Simulation summary

Calculations on a neutral Ge_C center (next to 4 Ge) in C2 Ge5 Sn1 in No. 1 (32-atom host supercell) with r²SCAN (remark: doubtful: the average over energy may be far from the value at the Fermi level itself, and can even change the other way) yield a density of states N(E) averaged over approximately EF ± 0.4 eV of 0.029 states/eV per atom. With SG4, we obtain for Au2 Ba1 Mg1 Zn1 in No. 5 a density of states N(E) averaged over approximately EF ± 0.4 eV of 0.465 states/eV per atom. Calculations on a neutral Mg_Rh center (site 4 of 4) in La1 Mg3 Rh8 in No. 8 (36-atom host supercell) with GGA-PBEsol yield a density of states N(E) averaged over approximately EF ± 0.4 eV of 0.837 states/eV per atom. Calculations on a neutral Ca vacancy in Ca2Ga7Ge in P-4m2 (30-atom cell) with r²SCAN yield a density of states N(E) averaged over approximately EF ± 0.4 eV of 0.241 states/eV per atom. Calculations on tungsten diarsenide in No. 12 with HSE06 yield a density of states N(E) averaged over approximately EF ± 0.4 eV of 0.292 states/eV per atom. Calculations on a Cd_Ag center in Ag1 Co1 in No. 164 (1 of 18 replaced) with GGA-PBEsol yield a density of states N(E) averaged over approximately EF ± 0.4 eV of 0.704 states/eV per atom, a spin polarization around the Fermi energy of -56.96 %, a net μ_spin per cell of 31.03 μB and a max. atomic spin moment ms of 1.795 μB. With r²SCAN, we obtain for a S_P center in P1 Pd4 Sb3 Sr2 in No. 115 (1 of 4 replaced) a density of states N(E) averaged over approximately EF ± 0.4 eV of 0.456 states/eV per atom. Calculations on mitrofanovite Pt3Te4 in No. 166 with MS-B86bl yield a density of states N(E) averaged over approximately EF ± 0.4 eV of 0.330 states/eV per atom. Calculations on a Sn_Al center (12-fold site) in Al6 Co5 in No. 12 (1 of 18 replaced) with HISS yield a density of states N(E) averaged over approximately EF ± 0.4 eV of 0.229 states/eV per atom. With BEEF-vdW, we obtain for a Sc_Zr center in Mg1 Zr2 in No. 12 (1 of 24 replaced) a density of states N(E) averaged over approximately EF ± 0.4 eV of 0.874 states/eV per atom. With r2SCAN+D3(BJ)-ATM, we obtain for an O_N center (site 2 of 2) in Hf4 In1 N3 in No. 194 (1 of 18 replaced) a density of states N(E) averaged over approximately EF ± 0.4 eV of 0.271 states/eV per atom. Calculations on a Sb_Ti center in Al1 N1 Ti2 in No. 194 (1 of 16 replaced) with GGA-PBEsol yield a density of states N(E) averaged over approximately EF ± 0.4 eV of 0.446 states/eV per atom. With GGA-PBEsol, we obtain for a Ge_Nb center in niobium diboride in No. 164 (1 of 18 replaced) a density of states N(E) averaged over approximately EF ± 0.4 eV of 0.321 states/eV per atom. Calculations on Pb substituting for Ga in CuGaSn2O6 in R3 (1 in 4) with r²SCAN yield a density of states N(E) averaged over approximately EF ± 0.4 eV of 0.592 states/eV per atom. Calculations on a Te_P center in P2 S3 Sb1 Y6 in No. 12 (with 25% tellurium) with r2SCAN+SOC yield a density of states N(E) averaged over approximately EF ± 0.4 eV of 0.337 states/eV per atom. With GAM, we obtain for a neutral V_Sn center (6-fold site) in Cu1 Sn1 Zr1 in No. 157 (27-atom host supercell) a density of states N(E) averaged over approximately EF ± 0.4 eV of 0.537 states/eV per atom.